Compound; Symmetry; Case; Theory; Result
ScZrZn2; P4/mmm; (110) surface, 6.9 Å film; GGA-PBEsol; electron work function 3.88 eV
copper germanide (Cu3Ge); P6_3/mmc, hexagonal; nickel-for-copper substitution, sublattice concentration 1/18; GGA-PBEsol; substitution energy -0.34 eV